Simulation summary

triclinic Tb2CuGe4O12 (P-1); r²SCAN and HSE06; ε_s: 8.2